When Ce2Cu5Zn2 in R-3m is calculated with r2SCAN, the saturation magnetization is 0.081 T and the spin polarization at the Fermi level is 17 %.
When Np3O12Rb2Zn in C2/m is calculated with r2SCAN+U, the saturation magnetization is 0.037 T.
We ran r2SCAN on ordered Ba0.75Sr0.25 in P4/mmm and found that its saturation magnetization is 0.007 T and its spin polarization at the Fermi level is 19 %.
We ran r2SCAN+rVV10 on K6P4V in P6_3mc and found that its saturation magnetization is 0.034 T and its spin polarization at the Fermi level is -100 %.
We ran r2SCAN on Ca3N6PuU2 in C2/m and found that its saturation magnetization is 0.51 T and its spin polarization at the Fermi level is 98 %.
We ran r2SCAN on Zr2CuGa3 in P63/mmc and found that its saturation magnetization is 0.14 T and its spin polarization at the Fermi level is -18 %.
When F6PbYb in C2/m is calculated with r2SCAN, the saturation magnetization is 0.074 T.
We ran r2SCAN on VFe2Pd5 in Pbam and found that its saturation magnetization is 0.51 T and its spin polarization at the Fermi level is -51 %.
We ran r2SCAN on CoS6Zr3 in R-3 and found that its saturation magnetization is 0.10 T and its spin polarization at the Fermi level is -14 %.
We ran r2SCAN+U+rVV10 on Rb3Ag2VBr9 in P-3m1 and found that its saturation magnetization is 0.077 T and its spin polarization at the Fermi level is -64 %.
When AlMg3Ni4Y16 in R3m is calculated with r2SCAN, the saturation magnetization is 0.026 T and the spin polarization at the Fermi level is -11 %.
We ran r2SCAN on KS2Ti in R3m and found that its saturation magnetization is 0.14 T and its spin polarization at the Fermi level is 100 %.
When Th2Ni17-type Gd2Zn17 is calculated with r2SCAN, the saturation magnetization is 0.011 T and the spin polarization at the Fermi level is -15 %.
When CaEu2V2O8 in R-3m is calculated with r2SCAN, the saturation magnetization is 0.94 T.
When Br6NpTl in R-3 is calculated with r2SCAN+rVV10, the saturation magnetization is 0.082 T.
When Br6CsW in R3m is calculated with r2SCAN+U+rVV10, the saturation magnetization is 0.040 T.
When ordered Cr2Ga0.5Al0.5 in P4/mmm is calculated with r2SCAN, the saturation magnetization is 0.011 T and the spin polarization at the Fermi level is 32 %.
We ran r2SCAN+U on Br8CePb2Tl in P2/m and found that its saturation magnetization is 0.025 T.
We ran r2SCAN+rVV10 on Br4F2PuRb2 in C2/m and found that its saturation magnetization is 0.18 T.
When Co3Cr2Ir3 in Pm is calculated with r2SCAN, the saturation magnetization is 0.16 T and the spin polarization at the Fermi level is -40 %.
We ran r2SCAN+rVV10 on AgGeSeS2 in C2/m and found that its saturation magnetization is 0.044 T and its spin polarization at the Fermi level is -43 %.
We ran r2SCAN+U on FeGdO6Po in P-31c and found that its saturation magnetization is 1.16 T.
We ran r2SCAN+U on Mg2MnTaO6 in P1 and found that its saturation magnetization is 0.44 T.
When CuInCr4Te8 in F-43m is calculated with r2SCAN+rVV10, the saturation magnetization is 0.37 T and the spin polarization at the Fermi level is 55 %.